Computed values

a-Ga₂O₃, Ga atom (bonded to 5 O at 1.90 to 2.01 Å) (the lower in coupling of 2 such), defect-free, quenched sample 4
functional: r²SCAN
remark: such values missed their lab check; a learned potential made the glass
gallium-71 quadrupolar coupling C_Q: 10.8 MHz
asymmetry η_Q of the quadrupole coupling tensor: 0.34

InGaZnO₄ (amorphous, low density, 5.24 g/cm³), Ga atom (bonded to 4 O; 3.03 Å from the defect) at interstitial H (charge -1; as a hydroxyl; nearest metals Zn at 2.6 Å, In at 2.7 Å, In at 2.7 Å, Ga at 3.0 Å and Ga at 3.3 Å)
functional: LAK on r2SCAN geometries
remark: such values missed their lab check; a learned potential made the glass; metals trap two of the electrons, and in HSE06 such forms are almost never as stable as charge +1; includes a lasting rearrangement of the glass
gallium-71 quadrupolar coupling C_Q: 21.5 MHz

indium gallium oxide (amorphous, 1 In per 2 Ga), Ga atom (bonded to 4 O; 3.07 Å from the defect) at an O vacancy holding two H (charge 0; as two H on metals; the missing O was bonded to 4 Ga; nearest metals Ga at 1.6 Å, Ga at 2.1 Å, Ga at 2.3 Å, Ga at 2.3 Å and Ga at 3.2 Å)
functional: LAK on r2SCAN geometries
remark: such values missed their lab check; a learned potential made the glass
gallium-71 quadrupolar coupling C_Q: -18.0 MHz

indium gallium oxide (amorphous, 3 In per 1 Ga), Ga atom (bonded to 4 O; 2.04 Å from the defect) at an O vacancy (charge +2; the missing O was bonded to 1 In and 2 Ga; nearest metals Ga at 2.0 Å, Ga at 2.1 Å, In at 2.2 Å, Ga at 3.2 Å and In at 3.2 Å)
functional: HSE06 on r2SCAN geometries
remark: such values missed their lab check; a learned potential made the glass
gallium-71 quadrupolar coupling C_Q: 31.2 MHz

a-InGaZnO (In:Ga:Zn = 3:1:1), Ga atom (bonded to 4 O; 3.43 Å from the defect) at an O vacancy (charge 0; the missing O was bonded to 2 In and 1 Zn; nearest metals In at 2.0 Å, Zn at 2.1 Å, In at 2.6 Å, In at 2.7 Å and Ga at 3.4 Å)
functional: HSE06 on r2SCAN geometries
remark: such values missed their lab check; a learned potential made the glass; it may ionize in a larger cell
gallium-71 quadrupolar coupling C_Q: 25.6 MHz

amorphous In-Ga oxide (In:Ga = 1:1), Ga atom (bonded to 6 O; 3.43 Å from the defect) at interstitial H (charge -1; as H on metal; nearest metals In at 1.8 Å, Ga at 2.1 Å, In at 2.3 Å, Ga at 3.3 Å and In at 3.4 Å)
functional: LAK on r2SCAN geometries
remark: such values missed their lab check; a learned potential made the glass; usually not the lowest form at this charge
gallium-71 quadrupolar coupling C_Q: 18.5 MHz

amorphous In-Ga-Zn oxide (In:Ga:Zn = 1:3:6), Ga atom (bonded to 5 O; 3.16 Å from the defect) at interstitial H (charge -1; as a hydroxyl; nearest metals Ga at 2.4 Å, Zn at 2.5 Å, Zn at 2.6 Å, Zn at 2.7 Å and Ga at 2.9 Å)
functional: HSE06 on r2SCAN geometries
remark: such values missed their lab check; a learned potential made the glass; metals trap two of the electrons, and in HSE06 such forms are almost never as stable as charge +1; includes a lasting rearrangement of the glass
gallium-71 quadrupolar coupling C_Q: 17.6 MHz

amorphous Ga-Zn oxide (Ga:Zn = 5:1), Ga atom (bonded to 5 O; to 4 O without the defect; 3.61 Å from the defect) at an O vacancy (charge +2; the missing O was bonded to 4 Ga; nearest metals Ga at 1.9 Å, Ga at 2.1 Å, Ga at 2.2 Å, Ga at 2.4 Å and Ga at 3.6 Å)
functional: r²SCAN
remark: such values missed their lab check; a learned potential made the glass; the sign means little, as η is near 1
gallium-71 quadrupolar coupling C_Q: -15.4 MHz
asymmetry η_Q of the quadrupole coupling tensor: 0.90

a-InGaZnO (In:Ga:Zn = 1:1:4), Ga atom (neighbours O at 1.83, 1.83 and 1.85 Å; H at 1.69 Å; nearest metal Zn at 2.91 Å; 1.69 Å from the defect) at an O vacancy holding two H (charge +2; as one H on metal and a hydroxyl; the missing O was bonded to 1 Ga and 2 Zn; nearest metals Ga at 1.8 Å, Zn at 1.9 Å, Zn at 2.9 Å, Ga at 3.3 Å and Zn at 3.4 Å)
functional: r²SCAN
remark: such values missed their lab check; a learned potential made the glass
gallium-71 quadrupolar coupling C_Q: 11.9 MHz
asymmetry η_Q of the quadrupole coupling tensor: 0.41

indium gallium oxide (amorphous, 2 In per 1 Ga), Ga atom (bonded to 4 O; 3.25 Å from the defect) at interstitial H (charge -1; as H on metal; nearest metals In at 1.9 Å, In at 2.0 Å, In at 2.4 Å, Ga at 2.7 Å and Ga at 3.2 Å)
functional: HSE06 on r2SCAN geometries
remark: such values missed their lab check; a learned potential made the glass; usually not the lowest form at this charge; the sign means little, as η is near 1
gallium-71 quadrupolar coupling C_Q: 8.9 MHz

a-InGaZnO (In:Ga:Zn = 1:3:2), Ga atom (bonded to 5 O; 3.84 Å from the defect) at an O vacancy holding one H (charge +1; as H on metal; the missing O was bonded to 1 Ga and 3 Zn; nearest metals Ga at 1.7 Å, Zn at 2.1 Å, Zn at 2.1 Å, Zn at 2.3 Å and Ga at 3.0 Å)
functional: HSE06 on r2SCAN geometries
remark: such values missed their lab check; a learned potential made the glass
gallium-71 quadrupolar coupling C_Q: -19.8 MHz

a-InGaZnO (In:Ga:Zn = 4:1:1), Ga atom (bonded to 4 O at 1.82 to 1.85 Å), defect-free, quenched sample 3
functional: r²SCAN
remark: such values missed their lab check; a learned potential made the glass
gallium-71 quadrupolar coupling C_Q: 18.8 MHz
asymmetry η_Q of the quadrupole coupling tensor: 0.75

a-InGaZnO (In:Ga:Zn = 1:4:1), Ga atom (bonded to 4 O; 3.53 Å from the defect) at interstitial H (charge +1; as a hydroxyl; nearest metals In at 2.5 Å, In at 2.7 Å, Ga at 3.0 Å, In at 3.2 Å and In at 3.3 Å)
functional: HSE06 on r2SCAN geometries
remark: such values missed their lab check; a learned potential made the glass
gallium-71 quadrupolar coupling C_Q: 28.1 MHz

a-InGaZnO (In:Ga:Zn = 4:2:3), Ga atom (bonded to 4 O; 3.31 Å from the defect) at interstitial H (charge -1; as a hydroxyl; nearest metals In at 2.6 Å, In at 2.7 Å, In at 2.8 Å, In at 2.8 Å and Zn at 3.1 Å)
functional: r²SCAN
remark: such values missed their lab check; a learned potential made the glass; it may ionize in a larger cell; metals trap two of the electrons, and in HSE06 such forms are almost never as stable as charge +1; includes a lasting rearrangement of the glass
gallium-71 quadrupolar coupling C_Q: -24.0 MHz
asymmetry η_Q of the quadrupole coupling tensor: 0.79

a-InGaZnO (In:Ga:Zn = 2:1:2), Ga atom (bonded to 4 O; 3.35 Å from the defect) at an O vacancy holding one H (charge -1; as H on metal; the missing O was bonded to 3 In and 1 Ga; nearest metals Ga at 1.6 Å, In at 2.2 Å, In at 2.4 Å, In at 2.5 Å and Ga at 3.4 Å)
functional: HSE06 on r2SCAN geometries
remark: such values missed their lab check; a learned potential made the glass; it may ionize in a larger cell; metals trap two of the electrons, and in HSE06 such forms are almost never as stable as charge +1; includes a lasting rearrangement of the glass
gallium-71 quadrupolar coupling C_Q: 22.0 MHz

indium gallium oxide (amorphous, 1 In per 5 Ga), Ga atom (bonded to 5 O; 3.84 Å from the defect) at interstitial H (charge +1; as a hydroxyl; nearest metals Ga at 2.4 Å, Ga at 2.6 Å, In at 2.7 Å, Ga at 2.9 Å and Ga at 3.6 Å)
functional: LAK on r2SCAN geometries
remark: such values missed their lab check; a learned potential made the glass
gallium-71 quadrupolar coupling C_Q: -21.3 MHz

amorphous In-Ga-Zn oxide (In:Ga:Zn = 2:1:3), Ga atom (bonded to 4 O; 2.01 Å from the defect) at an O vacancy (charge 0; the missing O was bonded to 1 In, 1 Ga and 2 Zn; nearest metals Zn at 1.7 Å, In at 1.7 Å, Ga at 2.0 Å, Zn at 2.4 Å and Zn at 3.5 Å)
functional: LAK on r2SCAN geometries
remark: such values missed their lab check; a learned potential made the glass; it may ionize in a larger cell; includes a lasting rearrangement of the glass
gallium-71 quadrupolar coupling C_Q: 18.5 MHz

a-InGaZnO (In:Ga:Zn = 3:1:2), Ga atom (bonded to 4 O; 2.89 Å from the defect) at interstitial H (charge -1; as H on metal; nearest metals Zn at 1.7 Å, In at 2.0 Å, Ga at 2.9 Å, Zn at 2.9 Å and Zn at 3.2 Å)
functional: HSE06 on r2SCAN geometries
remark: such values missed their lab check; a learned potential made the glass; usually not the lowest form at this charge; the sign means little, as η is near 1
gallium-71 quadrupolar coupling C_Q: -9.6 MHz

amorphous Ga-Zn oxide (Ga:Zn = 1:2), Ga atom (bonded to 4 O at 1.79 to 1.92 Å), defect-free, quenched sample 2
functional: r2SCAN with semicore states
remark: such values missed their lab check; a learned potential made the glass
gallium-71 quadrupolar coupling C_Q: 20.7 MHz

amorphous Ga-Zn oxide (Ga:Zn = 2:1), Ga atom (bonded to 4 O; 3.41 Å from the defect) at an O vacancy holding one H (charge +1; as H on metal; the missing O was bonded to 2 Ga and 1 Zn; nearest metals Ga at 1.8 Å, Zn at 2.0 Å, Ga at 2.5 Å, Zn at 3.1 Å and Ga at 3.3 Å)
functional: HSE06 on r2SCAN geometries
remark: such values missed their lab check; a learned potential made the glass
gallium-71 quadrupolar coupling C_Q: 22.9 MHz